DFT results

Zr2Ni2Sn (Cmmm), +1.5% biaxial strain in the (010) plane, other dimensions held by DFT-r2SCAN -> near-Fermi-level density of states (DOS, window half-width ≈ 0.2 eV) 0.610 states/eV per atom, strain-induced change in total energy 6.862 meV atom⁻¹, mean biaxial stress (tension positive) 4.018 GPa
Ba2Ag (P-3m1, #164) by SOGGA -> near-Fermi-level density of states (DOS, window half-width ≈ 0.2 eV) 0.989 states/eV per atom, ⟨v_F⟩ 3.722 10⁵ m/s
Ge2Sn (P4/nmm, #129) by DFT-PBEsol -> near-Fermi-level density of states (DOS, window half-width ≈ 0.2 eV) 0.489 states/eV per atom, orientationally averaged unscreened plasma frequency 8.657 eV, ab-plane unscreened plasma frequency 8.460 eV, Drude plasma energy ħω_p along the c axis 9.039 eV, bulk resistivity × MFP, directional mean 7.790 10⁻¹⁶ Ω m², ρλ perpendicular to the c-axis 8.090 10⁻¹⁶ Ω m²
LaPtSi (I41md, #109) by DFT-HSE06 -> near-Fermi-level density of states (DOS, window half-width ≈ 0.2 eV) 0.481 states/eV per atom